First-principles data

ordered Mg0.25Cd0.5Hg0.25O (space group Cmmm, orthorhombic) / r²SCAN+D3(BJ) (remark: doubtful: it includes the strain energy of another functional's geometry) / formation energy referenced to the Cmmm phases of MgCd3O4 and MgHg3O4 -9.551 meV per atom